Simulation summary

PBEsol predicts that Cu3Si (P63/mmc) has an enthalpy of formation of -0.11 eV atom⁻¹. As measured, Cu3Si (phase not stated) has a formation enthalpy of -13.6 kJ/mol.